Calculated properties

| Compound | Symmetry | Functional | Formation energy [eV/atom] |
|---|---|---|---|
| calcium copper hydride CaCuH3 | Pm-3m | r²SCAN | -0.36 |